{"compound": "TiO₂", "space_group": "Fd3̄m", "system": "F_O center, dopant: F, 6.25%", "method": "DFT-PBE", "remark": "doubtful", "net spin moment of the cell [μB]": 0.407, "largest spin moment on one atom [μB]": 0.063}
{"compound": "orthorhombic WP", "system": "(100) surface, 11.4 Å slab", "method": "DFT (r2SCAN)", "remark": "doubtful: it includes the strain energy of another functional's geometry", "surface energy [J/m2]": 2.4}
{"compound": "InGaAl₂O₆", "space_group": "Cm", "method": "DFT (LDA)", "computed band gap [eV]": 2.7}
{"compound": "Ca₂ZrTiO₆", "space_group": "I4/m", "method": "r2SCAN+D3(BJ)", "highest zone-centre vibration of the computed cell [cm⁻¹]": 843.5}
{"compound": "Pt₆AgAu₅", "space_group": "I4mm", "method": "PET-OMat-S (machine-learned potential)", "bulk modulus [GPa]": 169}
{"compound": "In₂AlSb₂As", "space_group": "P3m1", "system": "(112̄0) surface, 8.9 Å slab", "method": "DFT-PBEsol", "ionization energy [eV]": 4.8}
{"compound": "ThMn₂Ge₂", "space_group": "I4/mmm", "system": "(100) surface, 8.0 Å slab", "method": "DFT-PBEsol", "computed band gap [eV]": 0.0}
{"compound": "α-GeTe", "space_group": "R3m", "system": "neutral Ge vacancy, 32-atom cell, Te-rich", "method": "DFT-PBEsol", "defect formation energy [eV]": 0.5}